DFT results

EV93 predicts that Pt substituting for Pd (Pt_{Pd}) in A15 Ti3Pd (1 in every 8 substituted) has a D(E) averaged from about 0.4 eV below to about 0.4 eV above EF of 1.321 states/eV per atom. HSE06 hybrid DFT gives Se substituting for N (Se_{N}) in tetragonal TaMoN [No. 129] (1 in every 8 substituted) a D(E) averaged from about 0.4 eV below to about 0.4 eV above EF of 0.214 states/eV per atom. HSE06 hybrid DFT predicts that Hf5Si3 [P-31m] has a D(E) averaged from about 0.4 eV below to about 0.4 eV above EF of 0.354 states/eV per atom. BLYP gives Sc5ZrSb6 [C2/m] a D(E) averaged from about 0.4 eV below to about 0.4 eV above EF of 0.339 states/eV per atom. rVV10 predicts that monoclinic MoVS3Se [No. 8] has a D(E) averaged from about 0.4 eV below to about 0.4 eV above EF of 0.579 states/eV per atom. r2SCAN meta-GGA predicts that neutral interstitial Ag (Ag_{i}) in rhombohedral AgSnBi [No. 166] (supercell of 24 atoms) has a D(E) averaged from about 0.4 eV below to about 0.4 eV above EF of 0.280 states/eV per atom. r2SCAN meta-GGA predicts that a neutral La antisite on the Al site (La_{Al}) (site 1 of 3) in tetragonal La2Ag3CuAl4 [No. 115] (supercell of 40 atoms) has a D(E) averaged from about 0.4 eV below to about 0.4 eV above EF of 0.568 states/eV per atom. HISS gives LaY14Zr [P4/mmm] a D(E) averaged from about 0.4 eV below to about 0.4 eV above EF of 1.379 states/eV per atom. DFT-LDA predicts that Cu substituting for Ti in Heusler TiCo2Al [Fm-3m] (12.5% Cu) has a D(E) averaged from about 0.4 eV below to about 0.4 eV above EF of 0.727 states/eV per atom, a near-EF spin polarization of 14.25 %, a M_tot per cell of 4.12 μB and a largest single-site spin moment (m_max) of 0.320 μB. HISS gives Mn substituting for Cu (Mn_{Cu}) in rhombohedral Ca2Pt3Cu [No. 166] (1 in every 4 substituted) a D(E) averaged from about 0.4 eV below to about 0.4 eV above EF of 0.347 states/eV per atom, a near-EF spin polarization of 1.16 %, a M_tot per cell of 4.693 μB and a largest single-site spin moment (m_max) of 4.415 μB. HSEsol predicts that Sn substituting for Mg (Sn_{Mg}) in tetragonal MgMnP [No. 129] (1 in every 8 substituted) has a D(E) averaged from about 0.4 eV below to about 0.4 eV above EF of 0.211 states/eV per atom, a near-EF spin polarization of -68.99 %, a M_tot per cell of 31.99 μB and a largest single-site spin moment (m_max) of 3.940 μB. DFT-LDA predicts that a neutral H interstitial (H_{i}) in hexagonal Cu2Si [No. 189] (supercell of 27 atoms) has a D(E) averaged from about 0.4 eV below to about 0.4 eV above EF of 0.269 states/eV per atom.